Relaxed structures from a DFT study of interstitial H near the interface of Si3N4 on GaN(1-100)

They can include metastable forms and reference structures, such as a clean host or a free molecule. Learned potentials proposed many of the starting structures, and made any amorphous part.

A periodic cell (Ga80H19N150Si50, net moment 1 μB), relaxed in r2SCAN:
299
Lattice="12.7344 0 0 0 10.3688 0 -0.7444 -0.0573 24.4299" pbc="T T T"
Ga 4.674 2.419 0.46
Ga 10.945 2.444 0.531
Ga 7.787 2.573 0.462
N 4.542 4.466 0.53
N 1.421 9.602 0.604
Ga 1.46 2.526 0.669
N 10.82 4.466 0.744
N 1.28 4.576 0.7
N 7.689 4.616 0.701
N 10.839 9.688 0.685
N 4.743 9.694 0.848
Ga 1.258 7.69 0.911
Ga 10.829 7.73 0.936
Ga 4.529 7.757 0.941
Ga 7.715 7.748 1.027
N 7.772 9.668 0.974
N 9.341 1.956 1.537
Ga 12.542 10.336 1.531
N 3.092 1.929 1.599
N 12.539 1.919 1.555
N 6.25 1.995 1.574
Ga 2.934 5.125 1.595
Ga 3.025 10.342 1.647
Ga 9.362 0.023 1.746
Ga 6.089 5.123 1.701
Ga 12.437 5.139 1.71
N 2.901 7.081 1.734
Ga 6.217 0.063 1.808
Ga 9.281 5.132 1.757
N 6.097 7.067 1.826
N 12.4 7.1 1.845
N 9.272 7.076 1.874
Ga 12.52 2.537 3.446
N 2.964 4.509 3.445
N 12.523 9.714 3.419
Ga 3.017 2.555 3.455
Ga 6.178 2.569 3.466
Ga 9.338 2.553 3.457
N 6.124 4.508 3.511
N 12.484 4.488 3.518
N 2.976 9.692 3.469
N 9.354 9.711 3.55
N 9.301 4.494 3.552
Ga 2.929 7.732 3.57
Ga 6.12 7.749 3.631
Ga 12.471 7.759 3.626
N 6.166 9.709 3.586
Ga 9.308 7.753 3.662
N 1.397 1.927 4.37
N 4.589 1.927 4.41
N 7.758 1.93 4.412
N 10.933 1.923 4.394
Ga 1.365 5.134 4.416
Ga 4.528 5.149 4.44
Ga 1.374 10.344 4.386
Ga 4.549 10.347 4.448
Ga 10.962 10.345 4.431
Ga 10.907 5.137 4.474
Ga 7.712 5.151 4.474
N 1.347 7.092 4.475
N 4.515 7.102 4.487
N 7.705 7.101 4.525
N 10.896 7.092 4.531
Ga 7.761 10.352 4.478
Ga 1.384 2.554 6.242
N 1.373 9.695 6.228
Ga 10.933 2.549 6.266
Ga 4.57 2.566 6.268
Ga 7.747 2.563 6.277
N 1.378 4.506 6.259
N 4.549 4.517 6.274
N 7.72 4.51 6.296
N 10.908 4.498 6.302
Ga 1.36 7.738 6.304
Ga 4.535 7.749 6.32
Ga 7.717 7.746 6.347
Ga 10.904 7.736 6.349
N 4.543 9.703 6.27
N 7.751 9.699 6.286
N 10.95 9.693 6.264
Ga 6.146 -0.017 7.168
N -0.199 1.912 7.19
N 2.973 1.929 7.188
N 6.155 1.936 7.212
N 9.343 1.918 7.198
Ga -0.217 5.13 7.201
Ga 9.309 5.138 7.231
Ga 2.961 5.15 7.209
Ga 6.133 5.156 7.227
N 2.947 7.103 7.221
N 6.122 7.109 7.243
N 9.303 7.09 7.246
N 12.507 7.085 7.218
Ga -0.195 10.328 7.19
Ga 2.947 10.344 7.179
Ga 9.353 10.334 7.177
Ga 2.981 2.58 9.035
N -0.211 4.482 9.036
Ga -0.244 7.722 9.042
Ga 2.95 7.753 9.044
N -0.182 9.676 9.027
N 2.958 9.707 9.012
N 6.15 9.72 8.978
N 9.343 9.676 8.987
Ga -0.192 2.531 9.05
Ga 9.344 2.549 9.053
Ga 6.161 2.589 9.069
N 2.983 4.528 9.055
N 6.143 4.532 9.065
N 9.291 4.496 9.069
Ga 9.283 7.723 9.078
Ga 6.13 7.767 9.074
Ga 4.564 0.032 9.869
Ga 7.755 -0.019 9.872
Ga 10.91 5.091 9.948
N 10.89 7.043 9.939
N 1.35 7.088 9.945
Ga 10.935 10.287 9.908
N 1.418 1.905 9.994
N 7.76 1.942 10.001
N 10.947 1.871 9.971
N 4.553 1.99 10.012
Ga 1.377 5.13 9.961
Ga 4.574 5.174 10.015
Ga 7.707 5.153 10.043
N 4.532 7.125 9.982
N 7.691 7.104 10.039
Ga 1.396 10.321 9.992
N 7.757 9.684 11.641
N 4.614 9.779 11.644
Ga 1.296 7.736 11.745
N 10.948 9.585 11.691
Ga 1.46 2.524 11.833
Ga 10.975 2.456 11.823
N 10.901 4.399 11.755
N 1.406 4.469 11.788
Ga 10.833 7.644 11.757
Ga 4.487 7.822 11.777
Ga 7.798 2.598 11.858
Ga 4.565 2.674 11.87
N 4.608 4.622 11.887
N 7.658 4.55 11.908
Ga 7.649 7.761 11.892
N 1.432 9.692 11.858
Ga 6.225 0.054 12.54
N -0.302 6.963 12.635
Ga 9.36 10.147 12.616
N 6.173 1.974 12.652
Ga -0.235 4.963 12.704
N 2.854 7.107 12.706
Ga -0.23 10.246 12.748
N 9.384 1.735 12.792
N -0.095 1.851 12.753
Ga 9.333 4.962 12.783
Ga 2.942 5.172 12.762
N 9.271 6.945 12.769
Ga 3.137 10.338 12.764
N 5.999 7.375 12.939
N 3.035 1.931 12.984
Ga 6.122 5.302 13.036
H 6.165 2.151 13.659
H 11.969 9.893 14.139
Si 2.671 7.992 14.225
N 3.842 9.178 14.152
N 8.971 9.209 14.213
N -0.307 4.045 14.349
Si -0.296 7.426 14.298
N 9.301 3.887 14.371
N 3.163 4.355 14.42
Si 9.284 7.552 14.441
Si 5.455 8.563 14.352
N 6.371 9.98 14.372
Si 9.584 2.197 14.505
Si -0.105 2.383 14.456
Si 2.912 2.666 14.643
N 1.058 8.457 14.619
N 6.023 5.002 14.994
N 10.885 7.52 14.968
N 11.168 1.784 15.132
Si 7.876 10.05 15.181
N 1.402 2.151 15.398
N 0.29 6.291 15.421
H 11.171 0.855 15.54
Si 4.476 4.429 15.52
N 8.431 6.331 15.498
N 8.58 1.239 15.628
N 2.879 7.153 15.688
N 4.275 2.657 15.803
Si -0.354 4.826 15.844
N 5.58 7.582 15.755
Si 9.184 4.691 15.851
Si 6.767 6.314 16.022
H 10.94 7.295 15.954
Si 1.278 7.447 16.089
H 7.332 3.525 16.452
N 10.783 4.854 16.512
N 7.689 9.056 16.547
Si 4.198 7.122 16.684
H 6.713 8.81 16.685
N 2.236 0.115 16.894
N 8.255 3.572 16.886
N 4.264 5.379 16.987
Si 1.621 1.763 17.134
H 1.591 4.874 17.109
N 0.65 4.512 17.234
Si 8.655 1.894 17.289
Si 4.427 2.244 17.462
N 0.805 8.022 17.57
H 9.915 9.771 17.57
Si 1.046 9.724 17.846
N 6.618 6.262 17.898
Si 8.54 9.475 17.939
N 12.053 9.952 17.94
N 4.791 0.602 18.024
N 2.853 2.524 18.141
Si 10.871 5.349 18.116
N 3.855 8.104 18.079
Si 3.435 9.848 18.094
N 5.626 3.295 18.227
Si 5.375 5.096 18.243
N 7.751 0.675 18.309
N 0.241 2.01 18.272
N 10.107 2.122 18.273
N 10.911 7.044 18.297
Si 12.091 8.216 18.464
Si 11.508 1.054 18.7
Si 0.376 3.713 18.722
H 2.328 6.207 18.857
Si 6.22 0.281 19.018
N 9.337 5.14 18.969
N 8.468 8.086 18.961
N 11.581 4.232 19.242
N 2.095 9.851 19.237
Si 6.866 7.509 19.252
Si 9.968 3.527 19.398
Si 9.544 6.846 19.376
Si 3.422 7.003 19.403
N 6.058 9.01 19.413
N 4.761 5.853 19.707
Si 5.802 2.779 19.889
Si 2.761 2.894 19.859
N 1.575 4.185 19.916
H 7.509 4.368 19.88
N -0.141 8.358 20.078
H 5.286 8.925 20.07
N 11.051 0.453 20.36
N 6.026 1.186 20.497
N 4.322 3.265 20.499
Si 1.49 8.928 20.514
N 6.959 3.856 20.575
N 2.838 7.836 20.812
N 9.453 2.834 20.921
N 2.104 1.83 21.004
H 12.066 3.365 20.951
N 9.976 6.884 21
N 6.888 7.229 20.994
Si 4.779 4.797 21.105
H 10.678 6.168 21.211
Si 11.88 9.502 21.164
H 7.088 6.286 21.297
H 2.743 1.135 21.363
Si 10.621 1.708 21.546
Si 1.743 4.99 21.469
N -0.646 2.549 21.552
N 0.701 9.78 21.805
Si 8.028 3.23 21.853
N 3.349 5.192 21.881
Si 0.946 2.335 22.156
Si 5.879 1.038 22.28
Si 6.96 8.357 22.344
N 1.192 6.409 22.387
Si 9.785 7.824 22.373
H 11.549 3.951 22.456
Si 2.646 7.468 22.504
N 10.986 9.041 22.535
N 8.519 9.035 22.623
N 5.742 9.604 22.641
N 1.192 3.936 22.663
N 5.574 4.851 22.692
N 8.444 4.619 22.83
N 11.442 4.897 22.849
N 7.117 2.118 22.892
N 2.694 9.181 23.11
N 10.139 1.316 23.179
N 4.429 1.266 23.291
Si 0.323 5.22 23.444
Si 4.046 5.258 23.436
Si 9.854 10.024 23.39
Si 1.211 10.081 23.384
Si 6.996 5.258 23.523
Si 4.182 9.94 23.531
N 1.015 1.392 23.559
Si 9.944 5.168 23.585
H 5.69 7.057 23.588
N 6.736 7.068 23.629
N 9.773 6.828 23.736
N 3.829 6.935 23.657
H -0.032 6.793 24.096
H 6.969 9.866 24.419

A periodic cell (Ga80H19N150Si50, net moment 1 μB), relaxed in r2SCAN:
299
Lattice="12.7344 0 0 0 10.3688 0 -0.7444 -0.0573 24.4299" pbc="T T T"
Ga 4.671 2.405 0.466
Ga 10.937 2.444 0.531
Ga 7.785 2.591 0.455
N 4.531 4.467 0.53
N 1.414 9.595 0.605
Ga 1.451 2.515 0.676
N 10.82 4.463 0.746
N 1.274 4.564 0.714
N 7.686 4.618 0.697
N 10.837 9.689 0.688
Ga 1.239 7.684 0.909
Ga 10.823 7.729 0.941
N 4.74 9.694 0.852
Ga 7.713 7.727 0.968
Ga 4.539 7.766 0.981
N 7.768 9.661 0.974
N 9.333 1.954 1.537
Ga 12.529 10.332 1.534
N 3.087 1.926 1.601
N 12.533 1.915 1.558
N 6.247 1.995 1.573
Ga 2.925 5.113 1.603
Ga 9.354 0.019 1.745
Ga 6.104 5.127 1.704
Ga 12.425 5.136 1.717
N 2.903 7.073 1.701
Ga 3.017 10.34 1.652
Ga 6.226 0.06 1.81
Ga 9.275 5.135 1.752
N 6.096 7.066 1.83
N 9.268 7.076 1.876
N 12.398 7.097 1.856
Ga 12.515 2.534 3.448
N 2.963 4.507 3.448
N 12.521 9.712 3.423
Ga 3.015 2.552 3.46
Ga 6.176 2.567 3.465
Ga 9.335 2.553 3.453
N 6.122 4.506 3.512
N 12.481 4.484 3.523
N 2.973 9.685 3.468
N 9.299 4.492 3.551
Ga 2.928 7.726 3.563
Ga 6.127 7.749 3.631
Ga 12.467 7.758 3.632
N 6.165 9.709 3.588
N 9.351 9.711 3.552
Ga 9.304 7.751 3.655
N 1.395 1.924 4.372
N 4.587 1.925 4.411
N 7.756 1.929 4.412
N 10.929 1.921 4.396
Ga 1.36 5.131 4.418
Ga 4.529 5.149 4.44
Ga 1.37 10.341 4.387
Ga 4.548 10.344 4.448
Ga 10.957 10.343 4.432
Ga 7.713 5.149 4.474
Ga 10.902 5.137 4.475
N 1.349 7.089 4.471
N 4.514 7.101 4.482
N 7.706 7.098 4.528
N 10.892 7.091 4.535
Ga 7.761 10.352 4.479
Ga 1.382 2.552 6.244
N 1.372 9.693 6.228
Ga 10.931 2.548 6.266
Ga 4.569 2.564 6.269
Ga 7.746 2.561 6.277
N 1.376 4.505 6.261
N 4.548 4.516 6.275
N 7.719 4.508 6.297
N 10.906 4.497 6.303
Ga 1.36 7.736 6.303
Ga 4.534 7.747 6.318
Ga 7.717 7.745 6.348
Ga 10.901 7.735 6.35
N 4.541 9.701 6.27
N 7.749 9.698 6.288
N 10.948 9.691 6.266
N -0.201 1.911 7.191
N 2.971 1.927 7.189
N 6.153 1.935 7.213
N 9.341 1.917 7.199
Ga -0.22 5.129 7.201
Ga 2.96 5.149 7.209
Ga 9.308 5.136 7.233
Ga 6.133 5.155 7.227
N 2.946 7.102 7.22
N 6.12 7.108 7.242
N 9.301 7.089 7.249
N 12.507 7.084 7.217
Ga -0.197 10.327 7.191
Ga 2.946 10.342 7.18
Ga 9.351 10.333 7.178
Ga 6.145 10.35 7.169
Ga 2.98 2.579 9.036
N -0.213 4.481 9.037
Ga -0.244 7.72 9.042
Ga 2.949 7.752 9.044
N -0.183 9.675 9.027
N 2.957 9.706 9.012
N 6.149 9.719 8.979
N 9.342 9.675 8.988
Ga -0.194 2.53 9.051
Ga 9.342 2.548 9.054
Ga 6.16 2.588 9.069
N 2.982 4.527 9.056
N 6.142 4.531 9.065
N 9.29 4.495 9.071
Ga 9.282 7.722 9.08
Ga 6.129 7.765 9.074
Ga 4.564 0.031 9.87
Ga 7.753 -0.021 9.873
Ga 10.909 5.09 9.949
N 10.889 7.043 9.939
N 1.349 7.087 9.945
Ga 10.934 10.285 9.909
N 1.417 1.904 9.995
N 7.758 1.941 10.002
N 10.946 1.87 9.972
N 4.552 1.988 10.012
Ga 1.375 5.128 9.962
Ga 4.573 5.172 10.015
Ga 7.706 5.152 10.044
N 4.53 7.123 9.981
N 7.689 7.103 10.04
Ga 1.395 10.32 9.993
N 7.757 9.683 11.642
N 4.614 9.779 11.644
Ga 1.295 7.735 11.745
N 10.947 9.584 11.692
Ga 1.459 2.523 11.834
Ga 10.974 2.456 11.824
N 10.9 4.398 11.756
N 1.405 4.468 11.788
Ga 10.832 7.643 11.758
Ga 4.487 7.821 11.776
Ga 7.798 2.597 11.859
Ga 4.564 2.673 11.87
N 7.658 4.549 11.909
N 4.608 4.621 11.887
Ga 7.648 7.76 11.892
N 1.431 9.691 11.858
Ga 6.224 0.053 12.541
N -0.303 6.962 12.635
Ga 9.359 10.146 12.618
N 6.172 1.973 12.653
Ga -0.236 4.962 12.706
N 2.853 7.106 12.705
Ga -0.231 10.246 12.749
N 9.383 1.735 12.794
N -0.096 1.851 12.754
Ga 9.332 4.962 12.785
Ga 2.941 5.171 12.761
N 9.27 6.945 12.77
Ga 3.136 10.337 12.765
N 5.998 7.374 12.939
N 3.033 1.93 12.984
Ga 6.122 5.302 13.037
H 6.164 2.15 13.659
H 11.969 9.893 14.14
Si 2.672 7.99 14.224
N 3.842 9.176 14.152
N 8.971 9.209 14.214
Si -0.297 7.424 14.298
N 9.301 3.888 14.373
N -0.309 4.045 14.351
N 3.163 4.354 14.419
Si 9.283 7.551 14.442
Si 5.456 8.562 14.353
N 6.371 9.979 14.373
Si 9.582 2.197 14.507
Si -0.107 2.384 14.457
Si 2.911 2.666 14.643
N 1.058 8.456 14.618
N 6.024 5.001 14.995
N 10.885 7.519 14.968
N 11.167 1.783 15.134
Si 7.876 10.05 15.183
N 1.401 2.154 15.399
N 0.289 6.29 15.422
H 11.17 0.854 15.54
Si 4.477 4.428 15.519
N 8.431 6.331 15.5
N 8.58 1.24 15.629
N 2.88 7.149 15.685
N 4.274 2.656 15.802
Si -0.355 4.826 15.847
N 5.581 7.582 15.755
Si 9.185 4.691 15.854
Si 6.768 6.312 16.026
H 10.94 7.293 15.954
Si 1.278 7.445 16.087
H 7.333 3.526 16.453
N 10.783 4.854 16.516
N 7.69 9.056 16.549
Si 4.199 7.119 16.68
H 6.715 8.806 16.688
N 2.238 0.118 16.888
N 8.255 3.572 16.889
N 4.265 5.377 16.986
Si 1.621 1.767 17.134
H 1.593 4.873 17.11
N 0.652 4.514 17.238
Si 8.655 1.894 17.291
Si 4.427 2.244 17.462
N 0.804 8.025 17.567
H 9.916 9.776 17.569
Si 1.046 9.727 17.836
N 6.616 6.262 17.902
Si 8.542 9.475 17.941
N 12.054 9.956 17.939
N 4.792 0.601 18.02
N 2.853 2.525 18.143
Si 10.87 5.35 18.12
N 3.85 8.101 18.074
Si 3.439 9.847 18.087
N 5.628 3.292 18.226
Si 5.376 5.093 18.242
N 7.751 0.675 18.308
N 0.243 2.012 18.276
N 10.107 2.124 18.276
N 10.913 7.045 18.3
Si 12.09 8.219 18.46
Si 11.508 1.057 18.702
Si 0.376 3.715 18.727
H 2.313 6.212 18.853
Si 6.22 0.275 19.016
N 9.338 5.143 18.975
N 8.473 8.088 18.962
N 11.582 4.234 19.246
N 2.097 9.855 19.228
Si 6.872 7.512 19.261
Si 9.966 3.529 19.405
Si 9.547 6.85 19.384
Si 3.419 6.996 19.39
N 6.051 9.006 19.402
N 4.745 5.841 19.703
Si 5.806 2.768 19.887
Si 2.763 2.89 19.861
N 1.576 4.186 19.926
H 7.503 4.366 19.883
N -0.14 8.363 20.076
H 5.319 8.929 20.103
N 11.054 0.456 20.36
N 6.028 1.175 20.497
N 4.325 3.253 20.498
Si 1.486 8.938 20.498
N 6.95 3.857 20.578
N 2.833 7.834 20.802
N 9.448 2.838 20.926
N 2.112 1.829 21.014
H 12.069 3.361 20.952
N 9.981 6.892 21.006
N 6.88 7.22 20.993
Si 4.8 4.784 21.098
H 10.677 6.17 21.216
Si 11.88 9.506 21.166
H 7.116 6.279 21.279
H 2.781 1.176 21.402
Si 10.616 1.71 21.55
N -0.642 2.541 21.548
Si 1.755 4.971 21.487
N 0.712 9.771 21.805
Si 8.023 3.242 21.87
N 3.363 5.17 21.889
Si 0.945 2.327 22.16
Si 5.887 1.021 22.28
N 1.228 6.396 22.437
Si 9.794 7.83 22.384
Si 6.96 8.289 22.413
H 11.558 3.932 22.459
Si 2.61 7.493 22.476
N 10.994 9.055 22.538
N 8.524 9.039 22.626
N 1.193 3.927 22.678
N 5.589 4.83 22.687
N 5.734 9.585 22.653
N 8.443 4.622 22.843
N 7.114 2.111 22.894
N 11.449 4.877 22.85
N 2.693 9.155 23.133
N 10.137 1.321 23.184
N 4.42 1.265 23.282
H 4.853 7.236 23.332
Si 4.076 5.178 23.427
Si 9.843 10.025 23.388
Si 1.202 10.073 23.391
Si 0.317 5.205 23.467
Si 6.996 5.337 23.527
Si 4.187 9.946 23.537
N 1.014 1.383 23.563
Si 9.947 5.166 23.583
N 3.901 6.938 23.621
N 6.822 7.052 23.631
N 9.855 6.829 23.736
H -0.064 6.764 24.109
H 6.971 9.873 24.422

A periodic cell (Ga80H19N150Si50, net moment 1 μB), relaxed in r2SCAN:
299
Lattice="12.7344 0 0 0 10.3688 0 -0.7444 -0.0573 24.4299" pbc="T T T"
Ga 7.826 2.562 0.445
Ga 4.71 2.418 0.456
N 4.565 4.466 0.54
Ga 11.032 2.522 0.571
Ga 1.493 2.528 0.67
N 1.301 4.583 0.721
N 7.699 4.582 0.704
N 1.448 9.624 0.657
N 10.848 4.501 0.778
N 4.74 9.68 0.843
N 10.968 9.715 0.769
Ga 1.298 7.699 0.936
Ga 4.563 7.741 0.928
Ga 7.723 7.709 0.922
Ga 10.881 7.75 0.933
N 7.797 9.635 0.962
N 9.392 1.958 1.533
N 3.125 1.933 1.607
N 12.599 1.946 1.618
N 6.284 1.975 1.572
Ga 2.964 5.136 1.595
Ga 12.605 10.362 1.608
Ga 9.391 0.014 1.719
Ga 6.115 5.12 1.69
Ga 9.284 5.148 1.745
Ga 12.463 5.166 1.729
Ga 3.058 10.342 1.653
Ga 6.243 0.037 1.769
N 2.933 7.086 1.768
N 6.12 7.058 1.827
N 9.295 7.09 1.846
N 12.439 7.114 1.875
Ga 6.204 2.564 3.45
Ga 9.363 2.558 3.44
Ga 3.044 2.561 3.457
Ga 12.554 2.556 3.476
N 2.983 4.513 3.455
N 6.14 4.504 3.513
N 9.317 4.501 3.55
N 12.507 4.505 3.541
N 2.997 9.701 3.487
N 9.376 9.72 3.547
N 12.56 9.724 3.479
Ga 2.956 7.739 3.582
Ga 6.146 7.749 3.61
Ga 9.321 7.759 3.629
Ga 12.496 7.768 3.646
N 6.186 9.711 3.572
N 1.431 1.936 4.396
N 4.616 1.93 4.414
N 7.783 1.933 4.408
N 10.953 1.933 4.404
Ga 1.389 5.146 4.424
Ga 4.551 5.154 4.437
Ga 4.578 10.348 4.443
Ga 1.408 10.353 4.416
Ga 10.975 10.353 4.437
Ga 10.917 5.149 4.472
Ga 7.728 5.153 4.464
N 1.373 7.102 4.497
N 4.544 7.106 4.497
N 7.728 7.104 4.52
N 10.906 7.104 4.533
Ga 7.781 10.353 4.463
Ga 1.404 2.561 6.255
Ga 4.588 2.569 6.265
Ga 7.762 2.565 6.267
Ga 10.943 2.555 6.267
N 1.391 4.513 6.27
N 4.562 4.52 6.276
N 7.731 4.512 6.292
N 10.917 4.505 6.303
Ga 1.376 7.742 6.318
Ga 7.73 7.748 6.337
Ga 10.91 7.741 6.347
Ga 4.554 7.752 6.321
N 1.392 9.7 6.253
N 4.558 9.707 6.272
N 7.762 9.703 6.28
N 10.959 9.699 6.274
Ga 6.162 -0.016 7.167
N -0.188 1.917 7.193
N 2.992 1.932 7.195
N 6.171 1.938 7.211
N 9.353 1.921 7.199
Ga -0.209 5.135 7.201
Ga 9.317 5.14 7.229
Ga 2.977 5.154 7.213
Ga 6.147 5.158 7.224
N -0.219 7.09 7.221
N 2.965 7.106 7.228
N 6.138 7.112 7.245
N 9.311 7.093 7.247
Ga -0.186 10.332 7.197
Ga 2.968 10.346 7.189
Ga 9.359 10.336 7.178
Ga 2.989 2.579 9.04
N -0.21 4.482 9.035
Ga -0.243 7.721 9.046
N -0.182 9.676 9.031
N 2.966 9.707 9.019
N 6.155 9.72 8.977
N 9.343 9.676 8.988
Ga -0.19 2.531 9.054
Ga 9.346 2.548 9.053
Ga 6.168 2.588 9.068
N 2.987 4.527 9.057
N 6.147 4.531 9.061
N 9.292 4.495 9.066
Ga 9.284 7.722 9.078
Ga 2.957 7.753 9.051
Ga 6.135 7.766 9.076
Ga 4.573 0.028 9.876
Ga 7.756 -0.023 9.88
Ga 10.91 5.088 9.95
N 10.889 7.041 9.937
N 1.353 7.087 9.944
Ga 10.934 10.283 9.914
N 1.421 1.903 9.991
N 7.763 1.939 10.002
N 10.948 1.869 9.971
N 4.561 1.986 10.012
Ga 1.378 5.128 9.961
Ga 4.578 5.171 10.016
Ga 7.71 5.15 10.044
N 4.537 7.122 9.985
N 7.694 7.101 10.04
Ga 1.398 10.318 9.996
N 7.751 9.678 11.646
N 4.614 9.773 11.648
Ga 1.288 7.728 11.748
N 10.94 9.576 11.693
Ga 10.968 2.448 11.828
Ga 1.452 2.517 11.834
N 10.892 4.391 11.752
N 1.398 4.461 11.781
Ga 10.821 7.635 11.759
Ga 4.482 7.815 11.785
Ga 7.795 2.589 11.864
Ga 4.562 2.666 11.875
N 7.652 4.541 11.904
N 4.602 4.613 11.882
Ga 7.642 7.755 11.897
N 1.424 9.685 11.856
Ga 6.222 0.043 12.558
N -0.313 6.951 12.625
Ga 9.353 10.136 12.628
N -0.104 1.843 12.749
N 6.169 1.965 12.658
Ga -0.243 4.953 12.705
N 2.845 7.098 12.707
N 9.377 1.724 12.794
Ga 9.325 4.952 12.787
Ga 2.932 5.163 12.758
N 9.259 6.934 12.767
Ga -0.237 10.238 12.757
Ga 3.13 10.327 12.762
N 5.993 7.364 12.941
N 3.026 1.917 12.971
Ga 6.113 5.293 13.037
H 6.161 2.147 13.664
N 3.827 9.168 14.147
H 11.94 9.899 14.141
Si 2.65 7.986 14.229
N 8.95 9.194 14.216
N -0.322 4.036 14.345
Si -0.314 7.412 14.29
N 9.281 3.873 14.368
N 3.145 4.331 14.402
Si 9.26 7.535 14.446
Si 5.438 8.554 14.365
N 6.36 9.967 14.388
Si 9.571 2.184 14.515
Si -0.117 2.375 14.456
Si 2.896 2.645 14.64
N 1.033 8.454 14.603
N 6 4.981 14.981
N 10.866 7.503 14.958
N 11.157 1.777 15.133
Si 7.868 10.033 15.203
N 1.388 2.132 15.389
N 0.277 6.283 15.41
Si 4.453 4.405 15.506
N 8.398 6.316 15.496
H 11.164 0.862 15.57
N 8.574 1.222 15.64
N 2.845 7.163 15.696
N 4.253 2.634 15.799
Si -0.368 4.82 15.844
N 5.551 7.565 15.759
Si 9.16 4.678 15.85
H 10.926 7.29 15.947
Si 6.73 6.286 16.026
Si 1.241 7.454 16.093
H 7.31 3.504 16.424
N 10.762 4.854 16.499
N 7.685 9.03 16.564
Si 4.164 7.107 16.691
H 6.708 8.779 16.69
N 2.191 0.103 16.912
N 8.224 3.56 16.874
N 4.216 5.355 16.951
Si 1.595 1.757 17.137
H 1.594 4.853 17.08
N 0.651 4.501 17.218
Si 8.63 1.888 17.306
Si 4.4 2.215 17.466
N 0.728 8.034 17.558
H 9.883 9.735 17.651
N 6.547 6.224 17.89
Si 0.987 9.728 17.858
N 11.997 9.975 17.931
N 4.745 0.573 18.034
Si 8.501 9.446 17.984
N 2.83 2.511 18.139
Si 10.829 5.361 18.101
N 3.796 8.083 18.088
Si 3.377 9.828 18.118
N 5.592 3.265 18.232
Si 5.293 5.051 18.231
N 7.717 0.659 18.313
N 0.221 2.018 18.262
N 10.08 2.137 18.284
N 10.842 7.056 18.278
Si 12.013 8.236 18.452
Si 11.489 1.082 18.709
Si 0.368 3.719 18.718
H 2.18 6.242 18.805
Si 6.183 0.258 19.021
N 9.307 5.127 18.966
N 8.404 8.049 19.012
N 11.574 4.265 19.215
Si 6.794 7.465 19.222
N 2.02 9.83 19.258
Si 9.974 3.538 19.419
Si 9.512 6.825 19.409
Si 3.307 6.966 19.386
N 6.019 8.983 19.387
N 4.573 5.744 19.645
H 7.536 4.309 19.844
Si 5.801 2.757 19.906
Si 2.757 2.864 19.864
N 1.572 4.16 19.923
H 5.198 8.891 19.979
N -0.247 8.388 20.075
N 11.06 0.527 20.366
N 6.007 1.153 20.501
N 4.315 3.222 20.524
Si 1.392 8.913 20.542
N 7.003 3.8 20.553
N 2.739 7.801 20.805
N 6.585 7.035 20.886
N 2.165 1.776 21.032
N 9.515 2.871 20.969
H -0.55 3.507 20.952
N 10.015 6.861 21.011
Si 4.709 4.779 21.096
H 6.86 6.097 21.144
H 10.763 6.189 21.19
Si 11.764 9.531 21.165
N -0.511 2.597 21.383
H 2.914 1.268 21.491
Si 1.725 4.973 21.474
Si 10.749 1.809 21.567
Si 8.051 3.226 21.866
N 3.318 5.204 21.897
N 0.571 9.694 21.881
Si 0.998 2.325 22.147
Si 5.875 0.982 22.276
Si 6.64 8.087 22.296
N 1.122 6.379 22.367
Si 9.688 7.801 22.375
N 10.671 9.206 22.441
H 11.567 3.885 22.49
Si 2.581 7.445 22.505
N 8.22 8.593 22.524
N 5.622 9.524 22.595
N 1.234 3.912 22.7
N 5.55 4.789 22.669
N 7.12 2.094 22.88
N 8.45 4.6 22.866
N 11.457 4.82 22.885
N 2.643 9.179 23.097
N 4.433 1.244 23.301
N 10.522 1.502 23.266
Si 4.06 5.277 23.437
Si 1.182 10.075 23.407
Si 0.333 5.179 23.454
Si 6.965 5.26 23.515
Si 4.142 9.912 23.514
H 8.502 0.187 23.594
N 1.031 1.39 23.559
Si 9.959 5.168 23.591
N 6.768 6.962 23.62
Si 9.933 10.29 23.557
N 9.946 6.839 23.735
N 3.729 6.92 23.67
H 0.045 6.84 24.105
H 7.058 9.821 24.401
